Computed values

When trigonal Bi2 Ca4 O9 in P-3c1 is calculated with HSE06, the magnetic moment is 0.00 μB per atom. We ran r2SCAN+rVV10 on orthorhombic Co3 Ni13 in Amm2 and found that its magnetic moment is 0.94 μB per atom. When tetragonal Cs1 Mg1 P1 in P4/nmm is calculated with vdW-DF-cx, the magnetic moment is 0.00 μB per atom. We ran r2SCAN+rVV10 on orthorhombic Ca3 Cd1 O4 in Pmmn and found that its magnetic moment is 0.00 μB per atom. When orthorhombic Bi2 Ge2 Sc5 in Cmce is calculated with r2SCAN, the magnetic moment is 0.00 μB per atom. When Zr2MnFe3 in R-3m is calculated with r2SCAN, the magnetic moment is 1.18 μB per atom. We ran PBEsol on orthorhombic Co1 Ge1 Sc1 in Pnma and found that its magnetic moment is 0.00 μB per atom. When tetragonal Ge1 La4 P2 in I-42d is calculated with r2SCAN+rVV10, the magnetic moment is 0.00 μB per atom. When PtSbS in P213 is calculated with r2SCAN, the magnetic moment is 0.00 μB per atom. When monoclinic Lu2 O6 W1 in P2/c is calculated with HSE06, the magnetic moment is 0.00 μB per atom. When trigonal Sc3 Si1 Te2 in P-3m1 is calculated with r2SCAN, the magnetic moment is 0.00 μB per atom. When TbZnPO in P4/nmm is calculated with r2SCAN (remark: 4f moments left out), the magnetic moment is 0.00 μB per atom. When Ba2CdTeO6 in R-3 is calculated with r2SCANh, the magnetic moment is 0.00 μB per atom. We ran r2SCAN on hexagonal Ga1 N3 Ti4 in P6_3/mmc and found that its magnetic moment is 0.00 μB per atom. We ran r2SCAN+rVV10 on monoclinic Cl2 O5 Sb4 in P2_1/c and found that its magnetic moment is 0.00 μB per atom. When orthorhombic B1 Ni1 Ta1 in Cmcm is calculated with r2SCAN, the magnetic moment is 0.00 μB per atom.